r2SCAN run on AgYF4 (P3) finished: self-trapping energy E_ST of a hole = 1.42 eV, hole polaron level depth (ε_pol − E_VBM) = 2.96 eV
r2SCAN+rVV10 run on (001)-oriented TiSeS surface (Pnma) finished: electron work function = 5.7 eV
r2SCAN run on Co3WGe4 (R3) (remark: the magnetic order is undecided) finished: maximum local moment m_max = 1.07 μB, saturation magnetization = 0.32 T, magnitude of the spin polarisation of the Fermi-level density of states = 36 %, energy gain of the FM state over the most stable alternative spin configuration = 3 meV per magnetic atom
HSE06 run on Ta2Ba4K3Cs3O12 (F222) finished: calculated energy gap = 4.3 eV
r2SCAN run on PtBa3O4 (P-1) finished: net spin moment = 0.0 Bohr magnetons per atom
r2SCAN run on Zr2Fe3Al (R-3m) finished: G = 73 GPa, Young's modulus = 185 GPa
r2SCAN run on NiPb (P4/nmm) finished: cell volume per atom = 21 A^3/atom
DD-r2SCANH with spin-orbit coupling run on ZrHfScLiS6 (C2) finished: smallest vertical gap relative to the band gap E_g, both from DD-r2SCANH = 0.53 eV
r2SCAN run on TlLiF4 (P63mc) finished: crystallographic density D_x = 6.20 g/cm3, energy relative to competing phases = 132 meV atom⁻¹, cohesion energy = 3.49 eV per atom
r2SCAN run on Nb3TiO4 (Pm-3n) finished: bulk modulus K = 251 GPa
r2SCAN+rVV10 run on Ra2PO2N2H (Cmc21) finished: net spin moment = 0.0 Bohr magnetons per atom
r2SCAN run on WY6O12 (R-3), neutral V_O, μ_O at the O-rich limit finished: ΔE_f = 6.1 eV
r2SCAN run on Cs2In2O3(O2) (C2) finished: net spin moment = 0.0 Bohr magnetons per atom
r2SCAN run on Hf6N2Po (C2221) finished: Wulff-shape surface energy Σγ_hkl A_hkl/ΣA_hkl = 0.59 J m⁻², fraction of the Wulff shape covered by the predominant {hkl} family = 78 %, Wulff shape flatness = 6.3, elongation ratio of the Wulff shape = 1.04, sphericity (Wulff construction) = 0.54, E_form (5 nm NP) = -0.802 eV per atom
HSE06 run on Li2Mg3F8 (P43212) finished: calculated energy gap = 8.9 eV
r2SCAN run on HfNiCu2 (Pmmn), (100) surface, no spin finished: electron work function = 4.4 eV
r2SCAN+rVV10 run on TaK3Se4 (Ama2) finished: enthalpy of formation = -1.3 eV per atom
r2SCAN run on (021)-oriented MoTi3N4 surface (Cmmm) finished: specific surface energy = 1.3 J m⁻²
r2SCAN+U run on CoRb2Te3O12 (R-3m) finished: net spin moment = 0.0 Bohr magnetons per atom
r2SCAN run on Mo3CP (Cmcm) finished: net spin moment = 0.0 Bohr magnetons per atom
HSE06 run on Al2AgPS6 (Fdd2) finished: cell volume per atom = 23 A^3/atom
HSE06 run on MgLi2O2 (P-3m1) finished: calculated E_g^dir = 6.88 eV
r2SCAN run on Zn4TiGe2SiN8 (P2) finished: enthalpy of formation = -0.6 eV per atom
r2SCAN run on TlNi14Nb4Te2 (I4/mmm) finished: calculated energy gap = 0.0 eV